{"compound": "CuNi3O4", "space_group": "Cmmm", "system": "(010) surface, ending in O over 2 Ni, from the bulk band edges", "method": "HSE", "VBM depth below vacuum [eV]": 5.35}
{"compound": "BiF5", "space_group": "I4/m", "system": "(110) surface, ending in F over F and BiF, from the bulk band edges", "method": "r2SCAN+rVV10", "VBM depth below vacuum [eV]": 11.07}
{"compound": "orthorhombic BaGe2O5", "space_group": "Cmce, No. 64", "system": "(133)-oriented surface, top layer 2 O (out of Ba2O10), then Ba2O8 (out of Ba2O10) and 4 Ge, from the bulk band edges", "method": "r²SCAN", "VBM depth below vacuum [eV]": 6.98}
{"compound": "orthorhombic K2Ni3S4", "space_group": "Fddd, No. 70", "system": "(001)-oriented surface, top layer K, then 2 S, from the bulk band edges", "method": "HSE", "VBM depth below vacuum [eV]": 3.91}
{"compound": "Er(SeO3)Cl", "space_group": "Pnma", "system": "(001) surface, ending in OCl over Se, from the bulk band edges", "method": "HSE", "remark": "4f levels left out", "VBM depth below vacuum [eV]": 8.49}
{"compound": "tetragonal KNbF6", "space_group": "P42/mcm, No. 132", "system": "(102)-oriented surface, top layer F, then F and F, from the bulk band edges", "method": "r²SCAN", "VBM depth below vacuum [eV]": 10.04}
{"compound": "orthorhombic InAsSe", "space_group": "Pnma, No. 62", "system": "(001)-oriented surface, top layer Se, then In, from the bulk band edges", "method": "HSE", "VBM depth below vacuum [eV]": 5.43}
{"compound": "La7GdO12", "space_group": "I212121", "system": "(111) surface, ending in 3 O over 3 O and 3 O, from the bulk band edges", "method": "HSE", "VBM depth below vacuum [eV]": 6.05}
{"compound": "A-type Y2O3", "space_group": "P-3m1, No. 164", "system": "(01-11)-oriented surface, top layer O, then Y, from the bulk band edges", "method": "HSE", "VBM depth below vacuum [eV]": 6.34}
{"compound": "triclinic C12H12Br2N2Zn", "space_group": "P-1, No. 2", "system": "(01-1)-oriented surface, top layer Br, then H, H (out of 3 H), a half layer of C, C, ZnH (out of ZnCH2), N, H, CBr, CH2 (out of CH3) and 2 C, from the bulk band edges", "method": "HSE", "VBM depth below vacuum [eV]": 7.40}
{"compound": "orthorhombic HgCdTe2", "space_group": "Pmn21, No. 31", "system": "(010)-oriented surface, top layer CdTe, then CdTe, from the bulk band edges", "method": "r2SCAN+rVV10", "VBM depth below vacuum [eV]": 5.31}
{"compound": "BaZr2F10", "space_group": "C2/c", "system": "(11-2) surface, ending in F (out of 3 F) over 2 F, 2 F (out of 3 F) and F, from the bulk band edges", "method": "r²SCAN", "VBM depth below vacuum [eV]": 10.31}